DFT results

| compound | space group | case | functional | result | measured |
|---|---|---|---|---|---|
| rubidium niobium oxide RbNb₄O₁₀ | #14 | - | DFT-r2SCAN | calculated density 4.03 g/cm³; energy above the convex hull of competing phases 38 meV/atom; atomization energy per atom 6.47 eV atom⁻¹; electronic density of states at the Fermi level N(EF) 0.16 per eV per atom | - |
| hafnium gold aluminum nitride Hf₇Au₆Al₂N₅ | #8 | - | DFT-r2SCAN | calculated density 14.04 g/cm³; energy above the convex hull of competing phases 373 meV/atom; atomization energy per atom 5.66 eV atom⁻¹; electronic density of states at the Fermi level N(EF) 0.34 per eV per atom | - |
| NiCo3As4HTe4 | P1 | no spin | DFT-r2SCAN | calculated density 7.74 g/cm³; atomization energy per atom 3.32 eV atom⁻¹; electronic density of states at the Fermi level N(EF) 0.49 per eV per atom | - |
| magnesium pyrovanadate | #2 | - | DFT-r2SCAN | calculated density 3.28 g/cm³; energy above the convex hull of competing phases 9 meV/atom; atomization energy per atom 5.74 eV atom⁻¹ | density 3.26 g/cm³ (triclinic, from X-ray cell) |
| MgSeO4·2H2O | R3 | - | DFT-r2SCAN | calculated density 2.86 g/cm³; energy above the convex hull of competing phases 42 meV/atom; atomization energy per atom 3.84 eV atom⁻¹ | - |
| Ba₃Ge₂O₄ | #166 | - | r2SCAN+rVV10 | calculated density 5.58 g/cm³; energy above the convex hull of competing phases 130 meV/atom; atomization energy per atom 5.16 eV atom⁻¹ | - |
| Zr₃MoSi₄O₁₆ | #115 | ISPIN = 1 | DFT-r2SCAN | calculated density 4.71 g/cm³; atomization energy per atom 6.72 eV atom⁻¹ | - |
| magnesium pyroarsenate | #14 | - | DFT-r2SCAN | calculated density 3.88 g/cm³; energy above the convex hull of competing phases -7 meV/atom; atomization energy per atom 4.69 eV atom⁻¹ | Mg2As2O7 (thortveitite type, C2/m): density 3.982 g/cm³ (directly measured density) |
| Zr4Si4As2SeS | P4mm | - | DFT-r2SCAN | calculated density 5.67 g/cm³; energy above the convex hull of competing phases 56 meV/atom; atomization energy per atom 5.42 eV atom⁻¹; electronic density of states at the Fermi level N(EF) 0.27 per eV per atom | - |
| aluminum niobium chloride AlNbCl₈ | #12 | - | r2SCAN+rVV10 | calculated density 2.53 g/cm³; energy above the convex hull of competing phases 19 meV/atom; atomization energy per atom 3.77 eV atom⁻¹ | - |
| yttrium indium aluminum oxide YInAl₂O₆ | #31 | - | DFT-r2SCAN | calculated density 5.87 g/cm³; energy above the convex hull of competing phases 50 meV/atom; atomization energy per atom 6.15 eV atom⁻¹ | - |
| Mg3Ni3Al2 | P4/mmm | - | DFT-r2SCAN | calculated density 4.27 g/cm³; energy above the convex hull of competing phases 33 meV/atom; atomization energy per atom 3.66 eV atom⁻¹; electronic density of states at the Fermi level N(EF) 0.39 per eV per atom | - |